Calculated properties

We ran LC-ωPBE-D3(BJ)/SMD//B3LYP-D4 on OH⁻-induced splitting of GeH3-SnH3 (GeSn model cluster) at its Ge–Sn bond under aqueous conditions (3 further explicit waters, etchant at 1 mol/L, direct path with no adduct) (remark: this method missed its lab check) and found that its ΔG‡ at 25 °C (maximum rise in G from the reactants or any prior minimum) is 112.4 kJ/mol and its common logarithm of the transition-state theory (TST) rate per bond per second in 1 molar etchant at 25 °C is -6.9.

We ran ωB97M-V/SMD//B3LYP-D4 on the reaction of HF(aq) with the silicon nitride model cage Si4(NH)6 that breaks the Si–N bond of Si(OH)-NH at one corner (remaining corners terminated with H) (3 further explicit waters, etchant at 1 mol/L, an alternative to the lowest path found, associative path) (remark: this method missed its lab check; ωB97M-V's Si-N barriers are far below those from measured etch rates) and found that its ΔG‡ at 25 °C (maximum rise in G from the reactants or any prior minimum) is 62.9 kJ/mol.

When the aqueous cleavage of the Si-O bond of Si(OH)3-OAs(OH)2 (a cluster model of arsenic-doped oxide) by water (3 further explicit waters, in pure water, an alternative to the lowest path found, associative path) is calculated with PBE0-D3(BJ)/SMD//B3LYP-D4 (remark: this method missed its lab check), the ΔG‡ at 25 °C (maximum rise in G from the reactants or any prior minimum) is 76.3 kJ/mol.

We ran PBE0-D3(BJ)/SMD//B3LYP-D4 on the aqueous cleavage of the Si-H bond of Si-H at a corner of a ten-atom cage cut from silicon and capped with H, as on a (111) face (a cluster model of silicon) by HF2⁻ (3 further explicit waters, etchant at 1 mol/L, associative path) (remark: this method missed its lab check) and found that its ΔG‡ at 25 °C (maximum rise in G from the reactants or any prior minimum) is 121.0 kJ/mol and its common logarithm of the transition-state theory (TST) rate per bond per second in 1 molar etchant at 25 °C is -8.4.

We ran r²SCAN-D4/SMD//B3LYP-D4 on aqueous Si–N bond cleavage by H2O, assisted by H3PO4, in the hydrogen-rich nitride or polysilazane cluster model SiH2(NH2)-NHSiH3 (3 further explicit waters, etchant at 1 mol/L, an alternative to the lowest path found, associative path) (remark: this method missed its lab check; rough, as a constrained structure stands in for a saddle; ωB97M-V's Si-N barriers are far below those from measured etch rates) and found that its ΔG‡ at 25 °C (maximum rise in G from the reactants or any prior minimum) is 28.7 kJ/mol.

When Si–O bond cleavage by aqueous HF2⁻ in the low-k organosilicate cluster model Si(CH3)2(OH)-OSiH3 (3 further explicit waters, etchant at 1 mol/L, associative path) is calculated with ωB97M-V/C-PCM//B3LYP-D4 (remark: this method missed its lab check), the ΔG‡ at 25 °C (maximum rise in G from the reactants or any prior minimum) is 68.8 kJ/mol and the common logarithm of the transition-state theory (TST) rate per bond per second in 1 molar etchant at 25 °C is 0.7.

We ran PBE0-D3(BJ)/SMD//B3LYP-D4 on Si–N bond cleavage in Si(NH2)3-N(CH3)SiH3 (a cluster model of SiCN) by HF in aqueous solution (3 further explicit waters, etchant at 1 mol/L, an alternative to the lowest path found, associative path) (remark: this method missed its lab check; ωB97M-V's Si-N barriers are far below those from measured etch rates) and found that its ΔG‡ at 25 °C (maximum rise in G from the reactants or any prior minimum) is 58.9 kJ/mol.

We ran ωB97M-V/C-PCM//B3LYP-D4 on the aqueous-phase reaction of H2O2 with the aluminum silicate model cluster Al(OH)2(H2O)–OSi(OH)3 that breaks the Al–O bond but preserves the O–O bond (3 further explicit waters, etchant at 1 mol/L, a path on which the metal first binds the new group) (remark: this method missed its lab check; the metal has fewer neighbors than in many solids, so may react far more easily than its film; the metal may hold too few waters; ωB97M-V's barriers on metals are below measured ones; forms with a further bridge, which can be much lower, were left out) and found that its ΔG‡ at 25 °C (maximum rise in G from the reactants or any prior minimum) is 58.6 kJ/mol and its common logarithm of the transition-state theory (TST) rate per bond per second in 1 molar etchant at 25 °C is 2.5.

When HF-facilitated water attack on cluster-modeled SiGe (Si(GeH3)(OH)2-GeH3) with Si-Ge bond rupture in an aqueous medium (3 further explicit waters, etchant at 1 mol/L, an alternative to the lowest path found, associative path) is calculated with ωB97M-V/SMD//B3LYP-D4 (remark: this method missed its lab check; ωB97M-V's barriers for Ge and SiGe are far above those from measured etch rates), the ΔG‡ at 25 °C (maximum rise in G from the reactants or any prior minimum) is 88.7 kJ/mol.

When the aqueous-phase Ge-Ge bond-breaking reaction of HF with GeH(GeH3)(SiH3)-GeH3 (a model compound for SiGe) (3 further explicit waters, etchant at 1 mol/L, direct path with no adduct) is calculated with PBE0-D3(BJ)/SMD//B3LYP-D4 (remark: this method missed its lab check; ωB97M-V's barriers for Ge and SiGe are far above those from measured etch rates), the ΔG‡ at 25 °C (maximum rise in G from the reactants or any prior minimum) is 170.7 kJ/mol and the common logarithm of the transition-state theory (TST) rate per bond per second in 1 molar etchant at 25 °C is -17.1.

We ran r²SCAN-D4/SMD//B3LYP-D4 on HF2⁻-induced splitting of Hf(OH)3-OHf(OH)3 (HfO2 model cluster) at its Hf–O bond under aqueous conditions (2 further explicit waters, etchant at 1 mol/L, a path on which the metal first binds the new group) (remark: this method missed its lab check; the metal has fewer neighbors than in many solids, so may react far more easily than its film; the metal may hold too few waters; ωB97M-V's barriers on metals are below measured ones; forms with a further bridge, which can be much lower, were left out) and found that its ΔG‡ at 25 °C (maximum rise in G from the reactants or any prior minimum) is 58.2 kJ/mol and its common logarithm of the transition-state theory (TST) rate per bond per second in 1 molar etchant at 25 °C is 2.6.

We ran ωB97M-V/SMD//B3LYP-D4 on Ge–Ge oxidation in GeH2(OH)–GeH3 (Ge cluster model) by HO2⁻(aq) (3 further explicit waters, etchant at 1 mol/L, an alternative to the lowest path found, multistep oxidation) (remark: this method missed its lab check; rough, as a constrained structure stands in for a saddle; ωB97M-V's barriers for Ge and SiGe are far above those from measured etch rates) and found that its ΔG‡ at 25 °C (maximum rise in G from the reactants or any prior minimum) is 93.0 kJ/mol.

We ran LC-ωPBE-D3(BJ)/SMD//B3LYP-D4 on the aqueous oxidation of the Ge-H bond of GeH(GeH3)(OH)-H (a cluster model of germanium) by peracetic acid (3 further explicit waters, etchant at 1 mol/L, one-step oxidation) (remark: this method missed its lab check; B3LYP-D4 and ωB97M-V disagree, so the saddle may be misplaced; ωB97M-V's barriers for Ge and SiGe are far above those from measured etch rates) and found that its ΔG‡ at 25 °C (maximum rise in G from the reactants or any prior minimum) is 143.9 kJ/mol and its common logarithm of the transition-state theory (TST) rate per bond per second in 1 molar etchant at 25 °C is -12.4.

We ran ωB97M-V/C-PCM//B3LYP-D4 on the aqueous oxidation of the Ge-Si bond of GeH3-SiH3 (a cluster model of SiGe) by H2O2 (3 further explicit waters, etchant at 1 mol/L, multistep oxidation) (remark: this method missed its lab check; ωB97M-V's barriers for Ge and SiGe are far above those from measured etch rates) and found that its ΔG‡ at 25 °C (maximum rise in G from the reactants or any prior minimum) is 141.8 kJ/mol and its common logarithm of the transition-state theory (TST) rate per bond per second in 1 molar etchant at 25 °C is -12.0.

We ran r²SCAN-D4/SMD//B3LYP-D4 on the Si-N cleavage reaction in silicon nitride wet etching by aqueous NH2O⁻ (model cluster Si(NH2)3-N(SiH3)2) (3 further explicit waters, etchant at 1 mol/L, associative path) (remark: this method missed its lab check; ωB97M-V's Si-N barriers are far below those from measured etch rates) and found that its ΔG‡ at 25 °C (maximum rise in G from the reactants or any prior minimum) is 89.8 kJ/mol and its common logarithm of the transition-state theory (TST) rate per bond per second in 1 molar etchant at 25 °C is -2.9.

We ran r²SCAN-D4/SMD//B3LYP-D4 on the reaction of OH⁻(aq) with the silicon nitride model cage Si4(NH)6 that breaks the Si–N bond of SiF-NH at one corner (remaining corners terminated with H) (3 further explicit waters, etchant at 1 mol/L, associative path) (remark: this method missed its lab check; ωB97M-V's Si-N barriers are far below those from measured etch rates) and found that its ΔG‡ at 25 °C (maximum rise in G from the reactants or any prior minimum) is 48.1 kJ/mol and its common logarithm of the transition-state theory (TST) rate per bond per second in 1 molar etchant at 25 °C is 4.4.

We ran ωB97M-V/SMD//B3LYP-D4 on the aqueous cleavage of the Si-O bond of Si(OH)3-OB(OH)3⁻ (a cluster model of borosilicate glass) by water (3 further explicit waters, in pure water, an alternative to the lowest path found, associative path) (remark: this method missed its lab check) and found that its ΔG‡ at 25 °C (maximum rise in G from the reactants or any prior minimum) is 113.9 kJ/mol.

When the Si-Si cleavage reaction between F⁻(aq) and the Si(OH)3-SiH3 cluster model of silicon (no further explicit waters, etchant at 1 mol/L, associative path) is calculated with r²SCAN-D4/SMD//B3LYP-D4 (remark: this method missed its lab check; with so few waters the separated reactants lie too high, so the etchant seems too reactive), the ΔG‡ at 25 °C (maximum rise in G from the reactants or any prior minimum) is 24.4 kJ/mol and the common logarithm of the transition-state theory (TST) rate per bond per second in 1 molar etchant at 25 °C is 8.5.

When hydrolytic cleavage of the yttrium–oxygen bond of the Y2O3 model compound YCl2(H2O)-OY(OH)2(H2O) by H3O⁺ in aqueous acid (3 further explicit waters, etchant at 1 mol/L, hydrolysis) is calculated with r²SCAN-D4/SMD//B3LYP-D4 (remark: this method missed its lab check; the metal has fewer neighbors than in many solids, so may react far more easily than its film; the metal may hold too few waters; ωB97M-V's barriers on metals are below measured ones; forms with a further bridge, which can be much lower, were left out), the ΔG‡ at 25 °C (maximum rise in G from the reactants or any prior minimum) is 50.3 kJ/mol and the common logarithm of the transition-state theory (TST) rate per bond per second in 1 molar etchant at 25 °C is 4.0.

We ran PBE0-D3(BJ)/SMD//B3LYP-D4 on the oxidation of the Ge–Si bond in the SiGe cluster model GeH(SiH3)2-SiH3 by H2O2 in aqueous solution (3 further explicit waters, etchant at 1 mol/L, an alternative to the lowest path found, multistep oxidation) (remark: this method missed its lab check; ωB97M-V's barriers for Ge and SiGe are far above those from measured etch rates) and found that its ΔG‡ at 25 °C (maximum rise in G from the reactants or any prior minimum) is 118.7 kJ/mol.

We ran r²SCAN-D4/SMD//B3LYP-D4 on hydrolytic cleavage of the silicon–oxygen bond of the SiO2 model compound Si(OSiH3)(OH)2-OSiH3 by H3O⁺ in aqueous acid (3 further explicit waters, etchant at 1 mol/L, associative path) (remark: this method missed its lab check; probably too high, as the hydronium must stay beside the bond) and found that its ΔG‡ at 25 °C (maximum rise in G from the reactants or any prior minimum) is 82.5 kJ/mol and its common logarithm of the transition-state theory (TST) rate per bond per second in 1 molar etchant at 25 °C is -1.7.

We ran r²SCAN-D4/SMD//B3LYP-D4 on the aqueous cleavage of the Si-N bond of Si(OSi(OH)3)(OH)2-NHSiH3 (a cluster model of nitride with silica on it) by HF (3 further explicit waters, etchant at 1 mol/L, associative path) (remark: this method missed its lab check; ωB97M-V's Si-N barriers are far below those from measured etch rates) and found that its ΔG‡ at 25 °C (maximum rise in G from the reactants or any prior minimum) is 29.0 kJ/mol and its common logarithm of the transition-state theory (TST) rate per bond per second in 1 molar etchant at 25 °C is 7.7.

When the Al-O bond-breaking step in the wet etch of Al(OH)2(H2O)-OSi(OH)3 (cluster model of Al silicate) by aqueous HF with H3O⁺ (3 further explicit waters, etchant at 1 mol/L, its parts already together, a path on which the metal first binds the new group) is calculated with LC-ωPBE-D3(BJ)/SMD//B3LYP-D4 (remark: this method missed its lab check; the metal has fewer neighbors than in many solids, so may react far more easily than its film; the metal may hold too few waters; ωB97M-V's barriers on metals are below measured ones; forms with a further bridge, which can be much lower, were left out), the ΔG‡ at 25 °C (maximum rise in G from the reactants or any prior minimum) is 76.0 kJ/mol and the per-bond log10 TST rate (rate in s⁻¹) for 1 M preassociated etchant at T = 25 °C is -0.5.

We ran ωB97M-V/SMD//B3LYP-D4 on the aqueous cleavage of the Si-O bond of Si(OSiH3)3-OH (a cluster model of SiO2) by two HF (3 further explicit waters, etchant at 1 mol/L, its parts already together, associative path) (remark: this method missed its lab check) and found that its ΔG‡ at 25 °C (maximum rise in G from the reactants or any prior minimum) is 65.2 kJ/mol and its per-bond log10 TST rate (rate in s⁻¹) for 1 M preassociated etchant at T = 25 °C is 1.4.